Computed values

r²SCAN predicts that the (100) surface of ZnSeO3 (space group Pbca) (ending in O over Se) has an energy of occupied surface states above the valence band maximum of 0.13 eV and a direction-averaged surface stress (tensile positive) of 1.1 N/m.